## Si dangling bond (backed by two Si and one O) with added NH2 near the interface of SiO2 on Si0.75Ge0.25(001) strained to Si, at a depth of 0.8 Å in the Si0.75Ge0.25 from interface 2
hybrid DFT (HSE06) results
remark: one site in one model; shallow levels aren't counted; a lower structure may be missing; its depth differs with its charge
charge state stable throughout the band gap of Si0.75Ge0.25: 0.00 e